- H-Si(100) surface (2×1, 1 H on each dimer atom), etch step F2(g) → F (on a further Si) + F (on the site's own Si), with the surface's Si-Si (the named bond) parted (the first reaction of F2 near the Si-Si back bond of (*O)(*Si)(*SiH)SiH; O inserted in one of its back bonds), cell area 1.18 nm²: r2SCAN+rVV10 (remark: this method missed its lab check on barriers; another bond may react more easily; no saddle was found) activation barrier with respect to the path's initial configuration 0.00 eV
- α-cristobalite SiO2(101) slab terminated by 4.9 single Si–OH groups per nm² of surface, etch step (*O)3Si(CH3) + H2O(g) → (*O)3Si(OH) + CH4(g) (H2O replacing CH3), cell area 1.63 nm²: RPBE//r2SCAN+rVV10 (remark: r2SCAN+rVV10 missed its lab check on barriers) E(TS) − E(adsorbed reactants) 2.48 eV, ETS (relative to separated reactants) 2.10 eV, energy barrier for the back reaction from the adsorbed product complex 3.07 eV